tetragonal Zn2Mn in I4/mmm, no. 139 was studied in r2SCAN, where its mean Bader basin volume (Mn) equals 13.2 Å³ and its mean Bader basin volume (Zn) equals 14.7 Å³.
Yb2P2O7 in C2/m was studied in r²SCAN shifted to the HSE06 gap, where its computed onset above band gap equals 0.21 eV, its onset of direct absorption at 10 per μm equals 3.85 eV, its direct absorption at 589 nm equals 0.00 per μm and its efficiency of an ideal solar cell 0.5 μm thick by direct absorption equals 12.0 %.